HSE06 gives orthorhombic Ca₂BiI in Imma, #74 a calculated electronic band gap of 1.00 eV.
r2SCAN+D3(BJ) predicts that orthorhombic YInS₃ in Cmc2₁, #36 has a crystal density of 3.871 g/cm3, a mean nearest-neighbour (NN) spacing of 2.505 angstrom, an a-axis length of 4.028 angstrom, a b of 19.59 angstrom, a length of lattice vector c of 6.520 angstrom and an average distance from the Y site to its 6 nearest neighbors of 2.740 angstrom.
B1WC gives tetragonal In₂GaAlO₄ in I4̄, #82 a calculated electronic band gap of 2.47 eV.
HSE06 gives rhombohedral CsCrTe₂ in R3m, #160 (under 2 GPa) a calculated electronic band gap of 1.06 eV.
r²SCAN predicts that cubic NbCo₄Pt in F4̄3m, #216 (remark: doubtful) has a VRH Poisson's ratio of 0.337, a vL (polycrystal) of 5.374 km/s, a transverse sound velocity vt of the polycrystalline aggregate of 2.666 km/s and a Debye temperature from elastic constants of 383.0 K.
PET-OMat-S (machine-learned potential) predicts that monoclinic Hf₄Si₅Ge₃ in Cm, #8 has a ΔEf of -0.50 eV per atom.
PET-OMat-S (machine-learned potential) gives tetragonal SrPtSn₃ in I4mm, #107 a Voigt–Reuss–Hill shear modulus of 17.22 GPa, a Young's modulus (Voigt–Reuss–Hill average) of 47.25 GPa, an elastic constant C11 of 88.16 GPa, an elastic constant C12 of 46.12 GPa, an elastic constant C13 of 49.99 GPa and an elastic constant C33 of 85.99 GPa.
HISS predicts that hexagonal Y₃PdNiCuSi₃ in P6̄, #174 ((0001)-plane biaxial strain: -1.2%) has a N(E) within ~0.2 eV of EF of 0.217 states/eV per atom, an E_strain of 2.509 meV per atom and a direction-averaged in-plane stress σip (positive for tension) of -1.905 GPa.
HSE06 gives CoRh3P4S4 in R3 a calculated Eg (direct) of 2.385 eV and a hole conductivity effective mass (directional harmonic mean) of 0.398 m_0.
HSE06 gives orthorhombic Al₄As₃Sb in I2₁2₁2₁, #24 a crystal density of 3.875 g/cm3, a mean nearest-neighbour (NN) spacing of 2.489 angstrom, an a-axis length of 5.798 angstrom, a b of 5.801 angstrom and a length of lattice vector c of 23.16 angstrom.
PBEsol predicts that MgLa2MoO6 in R-3 has a mean atomic volume of 12.3 Å³/atom.
PBEsol predicts that orthorhombic Ca₄TiRuO₈ in Cmmm, #65 has a magnetic moment of 0.14 μB per atom.